| compound | system | method | remark | result |
|---|---|---|---|---|
| splitting of chemisorbed SiF4 into adsorbed SiF3 and a fluorine adatom on Si-terminated NiSi2(111) | - | optB88-vdW//rev-vdW-DF2 | the same calculation in rev-vdW-DF2 missed its lab check | forward activation barrier from the adsorbed reactant 0.94 eV; transition-state energy relative to the gas-phase reactant 0.66 eV |
| surface-hydroxylated m-HfO2(001) (7.6 OH_br/nm²) | Hf atom (in C8H25HfN4; bonded to 4 N, and to 2 O of the surface) of reacted Hf(NMe2)4 (turned into C8H25HfN4 (with H from the slab, on Hf and O)), areal coverage of 0.95 per square nanometer | r2SCAN ΔSCF on r2SCAN+rVV10 geometries | its lab check passed, but had no case like this; other products may be lower; less sure for a transition metal in a compound | Hf 4f7/2 relative binding energy (substrate line set to zero) -0.30 eV; initial-state contribution to the Hf 4f7/2 core-level shift relative to the substrate peak -0.30 eV; final-state term of ΔEB(Hf 4f7/2) relative to the substrate peak 0.00 eV |